Simulation summary

RuO2 (ruthenia) (space group P42/mnm), interstitial F atom, fluorine in its most stable position, adjacent to 3 Ru and 4 O, with off-site displacement of host O by r2SCAN meta-GGA (remark: run without spin, though r2SCAN would give the crystal moments) => F LVM energy (lowest of 3 modes, fixed host) 31 meV, second-lowest of the three local vibrational mode energies of F (host atoms fixed) 53 meV, vibrational quantum hν of F in a rigid host (stiffest of three modes) 63 meV
Ti5Si3 (pentatitanium trisilicide) (space group P63/mcm), bound F–vacancy pair, with the vacancy on the Si site,, fluorine with 3 Ti in its first coordination shell by r2SCAN meta-GGA => F LVM energy (lowest of 3 modes, fixed host) 29 meV, second-lowest of the three local vibrational mode energies of F (host atoms fixed) 32 meV, vibrational quantum hν of F in a rigid host (stiffest of three modes) 34 meV
ZrB2 (zirconium boride) (space group P6/mmm), interstitial F (F_{i}) diffusion, at the highest-energy saddle point for 3D diffusion, F coordinated by 2 B by r2SCAN meta-GGA => ħω of F (softer of two modes perpendicular to the path, fixed host) 42 meV, higher F vibrational frequency ħω normal to the jump path in a rigid host lattice 83 meV